Simulation summary

Calculations on AlAg$_2$BSe$_4$ (#82) with hybrid DFT (HSE06) (remark: doubtful: it includes the strain energy of another functional's geometry) yield a ΔE$_{mix}$ vs. I$\bar{4}$2d AgAlSe$_2$ and I$\bar{4}$2d AgBSe$_2$ of 7.017 meV per atom.